LAK on r2SCAN geometries gives an O atom (neighbours Ga at 1.85 Å (which has 3 O), Zn at 1.91 Å (3 O), Zn at 1.98 Å (4 O); 2.87 Å from the defect) at an O vacancy holding one H (charge 0; as H on metal; the missing O was bonded to 2 Ga and 2 Zn; nearest metals Zn at 1.7 Å, Zn at 2.0 Å, Ga at 2.2 Å, Ga at 2.4 Å and Zn at 3.4 Å) in non-crystalline InGaZnO$_{4}$ (remark: not checked against measurements; a learned potential made the glass; this form is never the stable one in HSE06) a ¹⁷O isotropic hfcc of -51.7 MHz, a principal ¹⁷O hyperfine coupling constant of smallest magnitude of -40.3 MHz, an intermediate-magnitude principal component of the oxygen-17 hyperfine interaction of -40.9 MHz and a ¹⁷O hyperfine coupling A$_{zz}$ (largest-magnitude principal value) of -73.8 MHz.

RPBE//r2SCAN+rVV10 gives the etch step *RuF4 + *F → RuF5(g) (the Ru is an adatom, and takes F from the terrace) on Ru(10$\bar{1}$0) with a terrace F coverage of 4.4 nm⁻² (surface unit cell of 0.92 nm²) (remark: not checked against measurements; a structure isn't fully relaxed; its electronic state is in doubt; other bonds change too; r2SCAN+rVV10's magnetism here may be an artefact; the open-shell product is less sure) an overall barrier including desorption (largest rise from any state to a later one) of 3.56 eV.